Task: estimate the LDA result for GeBiSbSe4 in Cm (remark: doubtful: it includes the strain energy of another functional's geometry).
Answer: energy difference ΔE with respect to the Pm arrangement having 67% dissimilar-atom pairs 1.642 meV per atom

Q: What does MACE-MPA-0 (machine-learned potential) give for InGa₂NAsP in Cm?
A: The energy difference ΔE with respect to the Pm arrangement having 67% dissimilar-atom pairs is 3.815 meV per atom.

Task: estimate the HSE result for Ag8Al3Ga3 in Pm (Pm order with 29% unlike pairs) (remark: doubtful: it includes the strain energy of another functional's geometry).
Answer: energy difference ΔE with respect to the Pm arrangement having 67% dissimilar-atom pairs -4.106 meV per atom